DFT results

harmonic transition-state theory on rev-vdW-DF2 predicts that Mo(110): MoO₂(acac)* -> MoO₂* + acac* (acac: acetylacetonate) (remark: this method missed its lab check on barriers; the barrier may be too low, as DFT didn't follow the whole path; an earlier saddle may be higher) has a log₁₀ of the forward rate constant k_f (s⁻¹) at 200 °C of 5.1, a log₁₀ of the forward rate constant k_f (s⁻¹) at 300 °C of 6.7, a log₁₀ of the forward rate constant k_f (s⁻¹) at 400 °C of 7.8 and a log10 of the backward rate constant in site⁻¹ s⁻¹ at 300 °C and unit coverages of 3.0.

HSE06 gives O vacancy with added F near the amorphous HfO₂/amorphous InGa₃Zn₂O₈ interface (2.0 Å into the amorphous HfO2 from interface 1) (remark: one site in one model; includes a wider rearrangement of the stack; a lower structure may be missing; not checked against measurements) a binding energy (positive if bound) relative to interstitial F 4.0 Å into the amorphous HfO₂, Fermi level at the VBM of amorphous InGa₃Zn₂O₈ of -2.65 eV, an E_b (positive if bound) vs. interstitial F 4.0 Å into amorphous HfO₂, E_F at mid-gap of amorphous InGa₃Zn₂O₈ of 0.21 eV and a F binding energy relative to interstitial F 4.0 Å into a-HfO₂, positive if bound, E_F at the CBM of a-InGa₃Zn₂O₈ of 0.39 eV.

HSE06-D3(BJ)//r2SCAN+rVV10 predicts that the ligand transfer F* + AlCl(CH3)2 → Cl* + AlF(CH3)2, which hands Cl to a top Ga atom (originally bonded to 3 F and 2 O; already with 1 Cl in place of as many F) on fluorinated β-Ga2O3(010), with 11.6 F per nm² (1.37 nm² cell) (remark: r2SCAN+rVV10 missed its lab check on barriers; a higher saddle may lie on the way; other bonds change too; the surface is metastable, as it has a lower form) has a reverse reaction barrier with the products still adsorbed of 0.45 eV.

rev-vdW-DF2 predicts that AlHI(ads) on Cu(111) (remark: this method missed its lab check; an adsorbate has partly split) has a formation energy from bulk Al and gaseous HI of -1.90 eV.

r2SCAN+rVV10 predicts that butanal adsorbed on bare Ru(0001) (coverage 0.99 per nm², intact) has a sum of the net atomic Bader charges over the adsorbate of -0.56 e and a ΔΦ of -0.79 eV.

r2SCAN ΔSCF on r2SCAN+rVV10 geometries predicts that a C atom (in C2H3O2; bonded to 3 H and C) of reacted acetic acid (split into C2H3O2 (on Zr) and H (on O)) on hydroxyl-covered monoclinic ZrO₂(1̄11) with a bridging OH density of 4.5 × 10¹⁴ cm⁻² (coverage 0.75 per nm²) (remark: its lab check passed, but had no case like this; other products may be lower) has a C 1s core ionization energy (relative to the vacuum level of the surface with no adsorbate, calibrated using one experimental peak) of 290.09 eV.

ωB97M-V/SMD//B3LYP-D4 with no outer waters gives HS⁻ binding to [In(H₂O)₆]³⁺ in water (giving [In(HS)(H₂O)₅]²⁺ + H₂O) (ligand, in any protonation state: sulfide) (remark: this method missed its lab check; the method's mean absolute error on like measurements is 8.1 log units) a log10 of the stability constant at 25 °C of 21.3 and a ΔG°_rxn(25 °C) of -121.5 kJ mol⁻¹.

HSE06 predicts that a pair made of a vacant In site and Hf substituting for In in GaInO₄Zn [P2/m, #10] (Ga and Zn ordered in rows, charge -1, spin 1/2, on the In site with 6 O at a mean 2.19 Å and the In site with 6 O at a mean 2.19 Å, about C1 symmetry, nucleus: O with 1 Zn at 2.02 Å and 2 In at 2.23 Å, with the most spin) has an integrated p spin density inside the atomic PAW sphere of 0.724 electrons.